Simulation summary

RbCuMnTe2 in #119, -2.4% uniaxial strain along [001] by mBJ => largest spin moment on one atom 4.154 μB
C14H24N2NiO15P4 in #15, at 1 GPa by r2SCAN+rVV10 => largest spin moment on one atom 1.681 μB
AlVNb2O8 in #8, spins ferromagnetic by HSEsol => largest spin moment on one atom 1.815 μB
TiZrVS6 in P3m1, on the lattice of HfZrVS6 by r2SCAN+rVV10 => largest spin moment on one atom 1.342 μB
ScVTa2O8 in #3, -1.5% biaxial strain in the (001) plane by HSE06 => largest spin moment on one atom 1.851 μB
CoBi2CrO6 in #2 by PBE+U => largest spin moment on one atom 3.040 μB
Mn2Co3GaS8 in #166 by HSE06 (remark: not the ground state) => largest spin moment on one atom 4.363 μB
Rb3ErV2O8 in P-3m1, +1.2% biaxial strain in the (11-20) plane by r²SCAN (remark: not the ground state) => largest spin moment on one atom 2.927 μB
GdI3O9 in #14 by LDA+U => largest spin moment on one atom 6.862 μB
BaMnAs2O8 in #12 by HSE06 => largest spin moment on one atom 2.918 μB
Ba3Ni2O6 in #139, -2.4% biaxial strain in the (100) plane by HSE06 => largest spin moment on one atom 1.225 μB
CuAs2O6 in #2, -0.8% uniaxial strain along [010] by CAM-B3LYP => largest spin moment on one atom 0.730 μB
CdLa2MnO6 in #146, R3 order with 57% unlike pairs by HISS => largest spin moment on one atom 2.814 μB
CoCu3 in #221, spins parallel by HSE06 => largest spin moment on one atom 1.903 μB
manganese(III) iodide in #193 by LDA => largest spin moment on one atom 3.625 μB
double perovskite Cs2NaSmCl6 by PBEsol+SOC => largest spin moment on one atom 4.975 μB, largest orbital moment on one atom, in size 2.442 μB
OsS2Br12 in #12, at 1 GPa by rVV10 => largest spin moment on one atom 1.198 μB
Fe3Pt in #223, spins parallel by HSE06 => largest spin moment on one atom 3.208 μB [measured: Fe3Pt (Cu3Au type, Pm-3m): ordered moment 2.7 μB (for Fe, 4.2 K, atomically ordered)]
neptunium trihydride in #164, +3.6% biaxial strain in the (0001) plane by HSE06 (remark: doubtful: the result may have an error that comes from the set-up or the analysis) => largest spin moment on one atom 2.916 μB
MgCuZn4O6 in #143 by HSE06 => largest spin moment on one atom 0.791 μB
VGaO3 in #161, on the lattice of AlGaO3 by r²SCAN => largest spin moment on one atom 1.856 μB
BaFeSeO6 in #149, on the lattice of BaFeTeO6 by rSCAN => largest spin moment on one atom 1.878 μB
Cs2MnF4 in I4/mmm by WC => largest spin moment on one atom 4.596 μB
Zr2Mn6B in Fm-3m, spins 120° order by WC => largest spin moment on one atom 1.183 μB